Computed values

TiCo6Ge6 (space group P6/mmm) (-1.5% uniaxial deformation along [0001]) was studied in TPSS, where its density of states within about 0.4 eV of the Fermi energy equals 0.690 states/eV per atom. InAlSe2 (space group Cm) was studied in sX-LDA, where its calculated Eg^dir equals 1.333 eV. MgCo2B2 (space group I4/mmm) was studied in MACE-MPA-0 (machine-learned potential), where its heat of formation equals -0.26 eV/atom. Ag5Au2 (space group I4/mmm) was studied in r2SCAN meta-GGA, where its volume per atom equals 17.4 Å3/atom. tantalum monophosphide (TaP) (space group I4_1md) was studied in DFT-LDA, where its volume per atom equals 15.2 Å3/atom. K4Ta3NbO12 (space group Im-3m) (-2% biaxial strain in the (111) plane) was studied in r²SCAN-L, where its strain energy per atom equals 12.51 meV atom⁻¹ and its average in-plane stress (σxx + σyy)/2 (tensile > 0) equals -7.550 GPa. TaPt3Se8 (space group C2/m) (-0.8% uniaxial strain along [001]) was studied in HSE06+D3(BJ), where its calculated VBM–CBM gap equals 0.00 eV. Co4PtNi4 (space group I4/mmm) was studied in EAM (force field), where its volume per atom equals 11.3 Å3/atom.